Simulation summary

monoclinic ZrO₂, N_{O}–Fᵢ pair, charge -1, spin 1/2, on the O site with 3 Zr at a mean 2.09 Å, about C1 symmetry, nucleus: Zr with 6 O at 2.05 to 2.32 Å and 1 N at 2.18 Å, 2.18 Å from the atom with the most spin / PBEsol on HSE06 geometries (remark: this charge is never the stable one; the isotropic part is numerically unsure by about 3 MHz; the isotropic part lacks core polarization) / isotropic ⁹¹Zr HFCC 7.32 MHz